Calculated properties

Crystal & Symmetry & expt. & Functional & Result \\
\hline
Rb2HgO2 (110) [I4/mmm]/Si (110) [Fd-3m] interface & - & - & r²SCAN+rVV10 with HSE06 band edges & hole barrier from Rb2HgO2 into Si -1.94 eV; electron barrier from Si into Rb2HgO2 0.334 eV \\
8H-ZnS & P63mc & band gap = 3.83 eV (8H) & HSE & calculated minimum direct band gap 3.39 eV \\